We ran GGA-PBEsol on lithium thiogallate in P3m1, #156 and found that its lowest optical phonon at the zone centre (negative if imaginary) is 74.64 cm⁻¹.